Computed values

1. Hf2Mn3Fe (space group R-3m), under uniaxial strain of +1% in the [0001] direction: r²SCAN DOS within ~0.2 eV of E_F 0.668 states/eV per atom, near-E_F spin polarization 56.42 %, maximum local spin moment 1.993 Bohr magnetons
2. Nb3In (space group Pm-3n), external pressure of 12 GPa: AM05 DOS within ~0.2 eV of E_F 1.424 states/eV per atom
3. HfV3Ga2C2 (space group P3m1), at the lattice parameters of HfV3Al2C2: r2SCAN+SOC DOS within ~0.2 eV of E_F 0.473 states/eV per atom
4. MnP-type palladium monosilicide: LDA DOS within ~0.2 eV of E_F 0.272 states/eV per atom
5. full-Heusler MnCo2Si, biaxially strained by +4.5% in the (110) plane, cell otherwise fixed: PBEsol DOS within ~0.2 eV of E_F 0.336 states/eV per atom, average band velocity magnitude at E_F 4.752 10⁵ m/s, near-E_F spin polarization 98.19 %, maximum local spin moment 3.025 Bohr magnetons, E(ε) − E(0) 68.22 meV atom⁻¹, direction-averaged in-plane stress σ_ip (positive for tension) 20.03 GPa [measured: unstrained MnCo2Si (Heusler, Fm-3m): ordered moment = 3.57 μB (for Mn)]
6. orthorhombic copper germanium selenide (space group Imm2), biaxial ε_∥ = +0.5%, (010) plane: r²SCAN DOS within ~0.2 eV of E_F 0.134 states/eV per atom, E(ε) − E(0) 0.431 meV atom⁻¹, direction-averaged in-plane stress σ_ip (positive for tension) 0.629 GPa
7. Ti2SnSSe5 (space group P3m1): r2SCAN+D3(BJ) DOS within ~0.2 eV of E_F 0.122 states/eV per atom
8. ZnWN2 (space group P63mc): r²SCAN DOS within ~0.2 eV of E_F 0.022 states/eV per atom
9. YZn3Ru2 (space group Cmmm): WC DOS within ~0.2 eV of E_F 0.690 states/eV per atom
10. rutile ruthenium dioxide, under +2.25% shear between [100] and [001]: LDA DOS within ~0.2 eV of E_F 0.584 states/eV per atom, E(ε) − E(0) 1.865 meV atom⁻¹, σ_shear 2.636 GPa
11. HfAu (space group Pmma): HLE17 DOS within ~0.2 eV of E_F 1.184 states/eV per atom, average band velocity magnitude at E_F 2.972 10⁵ m/s
12. TiTaCu (space group P4/nmm), at 6 GPa: r²SCAN DOS within ~0.2 eV of E_F 0.864 states/eV per atom
13. Hf2Zr4B3C (space group C2): LDA DOS within ~0.2 eV of E_F 0.637 states/eV per atom
14. CuSi (space group Immm), at 2.5 GPa: HSE06 DOS within ~0.2 eV of E_F 0.192 states/eV per atom, average band velocity magnitude at E_F 10.03 10⁵ m/s
15. CaMgLa2 (space group Pmm2): r²SCAN DOS within ~0.2 eV of E_F 1.184 states/eV per atom, average band velocity magnitude at E_F 3.022 10⁵ m/s, unscreened plasma energy averaged over polarisation directions 3.561 eV, (ρλ)_avg over directions 15.38 10⁻¹⁶ Ω m²
16. La2CoNiSe6 (space group R-3): r2SCAN+rVV10 DOS within ~0.2 eV of E_F 0.541 states/eV per atom
17. V5Ni (space group Cmmm): LDA DOS within ~0.2 eV of E_F 1.173 states/eV per atom
18. MnOsAl (space group P4/nmm), -2% uniaxial strain along [100]: HSE06 DOS within ~0.2 eV of E_F 0.437 states/eV per atom, E(ε) − E(0) 5.135 meV atom⁻¹, uniaxial stress (tension positive) -7.205 GPa
19. SrAgO2 (space group P4/mmm): r2SCAN+D4 DOS within ~0.2 eV of E_F 0.152 states/eV per atom, average band velocity magnitude at E_F 8.434 10⁵ m/s
20. IrCu8 (space group I4/mmm), under uniaxial strain of -0.75% in the [110] direction: PBEsol DOS within ~0.2 eV of E_F 0.466 states/eV per atom, E(ε) − E(0) 0.155 meV atom⁻¹, uniaxial stress (tension positive) -0.593 GPa
21. Nb2Zr4B3C (space group C2): TM DOS within ~0.2 eV of E_F 0.672 states/eV per atom
22. Hf2C (space group R-3m): v2-sregTM DOS within ~0.2 eV of E_F 0.589 states/eV per atom, average band velocity magnitude at E_F 3.806 10⁵ m/s
23. MnCd3O4 (space group Pmmm), at the lattice parameters of MgCd3O4: AM05 DOS within ~0.2 eV of E_F 0.145 states/eV per atom, near-E_F spin polarization 85.46 %, maximum local spin moment 4.359 Bohr magnetons
24. Al2ZrTi (space group P4mm): r2SCAN+rVV10 DOS within ~0.2 eV of E_F 0.806 states/eV per atom, average band velocity magnitude at E_F 3.340 10⁵ m/s